Computed values

NbNi₄Au (F4̄3m, #216) by DFT (r2SCAN) => shear modulus 103 GPa, Young's modulus 269 GPa, Poisson ratio 0.31, density 11.7 g/cm³, hydrostatic bulk modulus 231 GPa, universal anisotropy index 0.09
Ba₂Zn₄Sn₃Ge (P4̄m2, #115) by DFT (r2SCAN) => states at the Fermi level 0.28 per eV per atom